First-principles data

* diamond-cubic germanium, Al_{Ge}-Li_{i} associate, C_3v configuration in the 0 charge state, lattice constants fixed at measured values: r2SCAN meta-GGA Li-Al bond distance at the defect in the 64-site cell with one k-point 2.546 Å, average distance between the defect Al and its 4 neighbouring Ge atoms in a supercell of 64 lattice sites sampled at a single k-point 2.462 Å, total spin magnetic moment 0 μB